DFT results

PET-MAD-S 1.6 (machine-learned potential) gives Pt4Cu3 in R3 an incompressibility of 194 GPa.
DFT (r2SCAN) gives PbMgSeTe in Pmn21 an incompressibility of 26 GPa.